* CoF2 [P42/mnm, no. 136], Al_Co, biaxial ε_∥ = -1.6% on (001), doping level 1/8: DFT-PBEsol a-axis lattice constant 4.542 Å, c lattice constant 3.198 Å, mean distance between the dopant and its 6 nearest neighbours 1.821 Å, volumetric strain based on volume per atom -1.207 %
* HfTiSi2, (100) film, about 7 Å thick (on the ordered crystal's own axes), with V for the outermost Ti: DFT-PBE density of states within about 0.2 eV of the Fermi energy 0.646 states/eV per atom, near-E_F spin polarization 17.82 %, highest spin magnetic moment among all atomic sites 1.323 Bohr magnetons
* L11 PtCu [R-3m]: DFT (LDA) density of states within about 0.2 eV of the Fermi energy 0.429 states/eV per atom, average band velocity magnitude at E_F 7.401 10⁵ m/s
* rock-salt GaN [Fm-3m, no. 225], neutral N_i, calculated in a cell of 32 atoms: DFT-PBE (remark: doubtful: the moment doesn't fit the electron count, so bands are partly filled on this k-mesh) net spin magnetization integrated over the cell 0.894 Bohr magnetons, highest spin magnetic moment among all atomic sites 0.156 Bohr magnetons
* MoSSe [Imm2, no. 44], nanosheet, 2-layer: SCAN CBM depth below vacuum 4.16 eV
* 2H-SiC [P63mc, no. 186], N_C, on 1 of 24 sublattice sites: DFT-r2SCAN calculated max. energy gap near E_F 2.644 eV, calculated energy gap between occupied and unoccupied states 0.000 eV; vs measured: undoped SiC (2H, P63mc): band gap 3.2 eV
* ordered Si0.5Ge0.375Sn0.125 [P3m1, no. 156], B_Si (next to 4 Si), on 1 of 16 sublattice sites: SCAN (remark: doubtful: it includes the strain energy of another functional's geometry) substitution energy 0.92 eV
* 1T-PtSe2, nanosheet, 3-layer: PBE+D3(BJ) (remark: doubtful) density of states within about 0.2 eV of the Fermi energy 0.168 states/eV per atom
* InAl2Sb3 [P3m1], neutral Sb vacancy (next to 4 Al), 24-atom cell, from the pure elements: DFT-PBE defect formation enthalpy ΔH_f 3.19 eV
* SnSb2S2Te2 [R-3m], Ag substituting for Sn, 25% Ag: DFT (LDA) density of states within about 0.4 eV of the Fermi energy 0.325 states/eV per atom
* BaSrCuO3(010) slab [Imm2, no. 44], 8.1 Å thick film: DFT-PBEsol E_surf 0.79 J m⁻²
* Th2SiGeO8 [I-4m2], Al substituting for Ge, 1 in 4: DFT-r2SCAN substitution energy -1.06 eV
* alpha-HGaO2(010) slab [Pnma, no. 62], 6.0 Å thick film: HSE06@PBE calculated energy band gap 4.74 eV; vs measured: HGaO2 (α, orthorhombic, Pnma): optical gap 5.27 eV (direct allowed, sol-gel film on quartz annealed at 300 C, UV-VIS absorption)
* InN(10-10) slab, 12.3 Å thick film: PET-OMat-S (machine-learned potential) E_surf 1.19 J m⁻²
* Sr3Cd2InAl6Sb3 [P31m, no. 157]: DFT-PBEsol ΔH_f -0.16 eV atom⁻¹
* MoSTe [Cm, no. 8], nanosheet, 2-layer: DFT (LDA) ionization potential (IP) 5.16 eV